Task: estimate the optB88-vdW result for NbMo3 in P4_2/mmc, No. 131.
Answer: theoretical VBM–CBM gap 0.00 eV

Task: estimate the PET-MAD-S 1.6 (machine-learned potential) result for Hf3ZrRh2 in P4/mmm.
Answer: ΔH_f -0.60 eV/atom